formula, space group, theory, "constant-volume specific heat (Cv, 298 K) [J/(g K)]"
Ca2BaSe3, "P-3m1, No. 164", r2SCAN+rVV10, 0.317